Mg$_7$NiMn$_6$O$_{14}$ (space group P4mm); r2SCAN+U; magnetic moment: 0.00 μB/atom
Cu$_2$B$_2$O$_5$ (space group P-1); r2SCAN+U; shear modulus: 45 GPa; Young's modulus: 117 GPa
NbNF2 (space group Pna21); r2SCAN+rVV10; calculated least direct gap: 1.76 eV
NASICON-type Na$_4$Zr$_2$Ge$_3$O$_{12}$; HSE06; calculated band gap: 5.60 eV
Ta7B2 (space group I-4m2); r2SCAN; density: 15.79 g/cm³; energy above competing phases: 27 meV/atom; cohesive energy: 7.95 eV/atom; states at Fermi level: 0.73 per eV per atom
OsIrB2 (space group P-6m2); r2SCAN; formation energy: -0.23 eV/atom
Mg$_7$VO$_8$ (space group Pmmm); r2SCAN+U; largest atomic moment: 2.20 μB; magnetisation: 0.00 T; lead of parallel spins over the best other order: -142 meV per magnetic atom
Mg$_4$(BH$_4$)(BO$_3$)$_2$F (space group C2/c); HSE06; calculated band gap: 6.59 eV
Co$_{13}$Pt$_3$ (space group Imm2); r2SCAN; largest atomic moment: 2.04 μB; magnetisation: 1.58 T; size of the spin polarisation at Fermi level: 60 %; lead of parallel spins over the best other order: 65 meV per magnetic atom
Co$_{15}$Ni$_2$Pd (space group P-62m); r2SCAN; bulk modulus: 223 GPa
CrRuTe3 (space group Pm); r2SCAN+rVV10; density: 7.68 g/cm³; energy above competing phases: 60 meV/atom; cohesive energy: 3.95 eV/atom; states at Fermi level: 0.23 per eV per atom
Cu2Be7O9 (space group P-4b2); r2SCAN+U; volume: 7.4 Å³/atom
Cd$_7$CoCr$_{22}$S$_{40}$ (space group Cm); r2SCAN; density: 4.12 g/cm³; energy above competing phases: 16 meV/atom; cohesive energy: 3.95 eV/atom
HoRuB$_2$(210) surface (space group Pnma); r2SCAN; work function: 3.99 eV
LaCo$_2$F$_7$ (space group P2$_1$); r2SCAN+U; magnetic moment: 0.00 μB/atom
BaAu$_2$SiS$_4$ (space group I222); r2SCAN; shear modulus: 12 GPa; Young's modulus: 32 GPa
MoCu$_3$ (space group P-1); r2SCAN; volume: 12.6 Å³/atom
Hf$_4$CoC$_2$ (space group Cmcm); r2SCAN; volume: 15.0 Å³/atom
Sn$_{14}$Si$_{16}$Bi$_5$ (space group P-3), without spin polarization; r2SCAN; volume: 28.8 Å³/atom
Cr$_3$MnB$_8$ (space group R-3m), without spin polarization; r2SCAN; bulk modulus: 299 GPa
Ti$_2$Mn$_3$Ga (space group P6$_3$/mmc); PBEsol; calculated band gap: 0.00 eV
Lu$_2$Pd$_3$S$_6$ (space group Im-3m); HSE06 with spin-orbit coupling; calculated band gap: 2.48 eV
Co2Pd5GaS2 (space group I4/mmm); r2SCAN; volume: 14.1 Å³/atom
Zn$_3$Ti$_2$N$_4$ (space group Pmc2$_1$); r2SCAN; magnetic moment: 0.00 μB/atom